Computed values

With r²SCAN + SOC, we obtain for electrons in CdZnS2 (space group Pmc21) a thermopower at 300 K for a doping level of 1e+18 cm⁻³ of -275 uV/K, a thermopower at 300 K for a doping level of 1e+19 cm⁻³ of -108 uV/K and a thermopower at 300 K for a doping level of 1e+20 cm⁻³ of -28 uV/K.